DFT results

Calculations on Mg(SCN)2·4H2O in P21/c with r2SCAN+rVV10 shifted to the HSE06 gap yield an index of refraction at 589 nm for light polarized 4° from the c-axis of 1.54, a RI at 589 nm (almost normal to the bc plane) of 1.72 and a b-axis refractive index at 589 nm of 1.85.
With r²SCAN, we obtain for RbSr2Ta3O10 in P4/mmm a Ta–O nearest-neighbor distance of 1.77 angstrom, a Sr–O nearest-neighbor distance of 2.61 angstrom and a Rb–O nearest-neighbor distance of 3.16 angstrom.
With r²SCAN, we obtain for Sr2Si5N8 in Pmn21 a conduction-band density-of-states effective mass of 2.0 m_0, a NC (300 K) of 6.9e+19 cm^-3, an energy of the next conduction band above the lowest one of 0.00 eV, an effective mass of holes of 1.8 m_0, a mdh* of 3.0 m_0 and a valence band effective density of states Nv at 300 K of 1.3e+20 cm^-3.
With r²SCAN, we obtain for IrMoHf2 in P4/mmm a calculated SOC-corrected band gap of 0.00 eV.
Calculations on RhLa in Cmcm with r²SCAN yield an electronic DOS at the Fermi energy of 0.34 per eV per atom.
Calculations on GaAu4La in Cmcm with r²SCAN yield an average volume per atom of 20.5 Å^3/atom.
With r2SCAN shifted to the HSE06 gap + spin-orbit coupling, we obtain for Al2PbSb2O7 in R32 a real part of the refractive index at 589 nm with the electric field perpendicular to c of 2.05 and a refractive index along the c axis at 589 nm of 1.97.
Calculations on ZnAg2SiO4 in I-4 with r²SCAN yield a pressure derivative of the band gap of 5.5 meV/GPa, a calculated volumetric deformation potential of the energy gap of -0.64 eV, a calculated rate of change of the minimum vertical gap with the natural logarithm of volume of -0.31 eV and a hydrostatic bulk modulus of 117 GPa.